In2Sc2BN5 (R3m) was studied in MACE-MPA-0 (machine-learned potential), where its energy of formation equals -0.30 eV per atom.
In2GaPSb2 (Imm2) was studied in r2SCAN+rVV10 (remark: doubtful: it includes the strain energy of another functional's geometry), where its energy of formation equals -0.19 eV per atom.
Zn5Hg2MgTe8 (P3m1) was studied in DFT (PBE), where its energy of formation equals -0.43 eV per atom.
Within DFT (PBE), Ti2ZrNbO8 (Imm2) is found to have an energy of formation of -2.98 eV per atom.
Within DFT (PBEsol), Sn3SiC4 (P-43m) is found to have an energy of formation of 0.56 eV per atom.
Within r2SCAN meta-GGA, ordered Hg0.5Cd0.5Te (P-4m2) (remark: doubtful: it includes the strain energy of another functional's geometry) is found to have an energy of formation of -0.37 eV per atom.
Y2ScAlO6 (P4/mmm) was studied in PW91, where its energy of formation equals -3.17 eV per atom.
Within PBE+D3, ordered In0.5Ga0.5Sb (P3m1) (remark: doubtful: it includes the strain energy of another functional's geometry) is found to have an energy of formation of -0.11 eV per atom.
Lu2CH2 (I-4m2) was studied in vdW-DF-cx, where its energy of formation equals -0.20 eV per atom.
Within PET-OMat-S+D3(BJ) (machine-learned potential), HgCdSeTe (Pmm2) is found to have an energy of formation of -0.27 eV per atom.
NbHfCN (R3m) was studied in MACE-MPA-0 (machine-learned potential), where its energy of formation equals -1.15 eV per atom.
CoPtGeSi (P4mm) was studied in DFT (PBEsol), where its energy of formation equals -0.37 eV per atom.
Within SCAN, Al4AgPd (P4/mmm) (remark: doubtful: it includes the strain energy of another functional's geometry) is found to have an energy of formation of -0.26 eV per atom.
ordered PdGe0.25Si0.75 (P21) was studied in optB88-vdW, where its energy of formation equals -0.41 eV per atom.
Within PET-OMAD-S (machine-learned potential), AgNb (Pmma) is found to have an energy of formation of 0.29 eV per atom.
Within PBE+D4, Ga6N5P (P3m1) (remark: doubtful: it includes the strain energy of another functional's geometry) is found to have an energy of formation of -0.47 eV per atom.
Within DFT (PBE), GaBAsSb (Pmm2) is found to have an energy of formation of 0.18 eV per atom.
BaSrTiSnO6 (I-4) was studied in DFT (PBE) (remark: doubtful: it includes the strain energy of another functional's geometry), where its energy of formation equals -2.58 eV per atom.
AlHfC2 (P4/mmm) was studied in PW91, where its energy of formation equals -0.10 eV per atom.
Pt3Se4Te2 (P-3m1) (P-3m1 order with 67% unlike pairs) was studied in DFT (PBE) (remark: doubtful: it includes the strain energy of another functional's geometry), where its energy of formation equals -0.35 eV per atom.
NaSrLaTeO6 (F-43m) was studied in DFT (PBE), where its energy of formation equals -2.13 eV per atom.
WSSe (P-6m2) (P-6m2 order with 5% unlike pairs) was studied in PBE+D3(BJ), where its energy of formation equals -0.74 eV per atom.
Zn4P2S (P4/mmm) was studied in DFT (PBEsol), where its energy of formation equals 0.00 eV per atom.
Au7Pd (Fm-3m) was studied in r2SCAN meta-GGA, where its energy of formation equals -0.05 eV per atom.
SnNbSSe3 (P3m1) was studied in rev-vdW-DF2, where its energy of formation equals -0.51 eV per atom.
Sn2LaKO6 (Fm-3m) was studied in MACE-MPA-0 (machine-learned potential), where its energy of formation equals -2.17 eV per atom.
BiCa2ScO6 (P4/mmm) was studied in RPBE, where its energy of formation equals -2.07 eV per atom.
Within PET-OMAD-S (machine-learned potential), ScTi6Nb (P-6m2) is found to have an energy of formation of 0.07 eV per atom.
Within SevenNet-0 (machine-learned potential), FeI3 (P63/mcm) (remark: doubtful: it includes the strain energy of another functional's geometry) is found to have an energy of formation of -0.21 eV per atom.
Within vdW-DF-C09, Pb5Zn3O8 (Imm2) (remark: doubtful: it relaxed to a cell whose proportions differ from the given one's by over 8%) is found to have an energy of formation of -1.20 eV per atom.
Within DFT (PBEsol), Zr7C3N4 (C2/m) (remark: doubtful: it includes the strain energy of another functional's geometry) is found to have an energy of formation of -1.71 eV per atom.
AgCo (P63/mmc) was studied in DFT (PBEsol), where its energy of formation equals 0.47 eV per atom.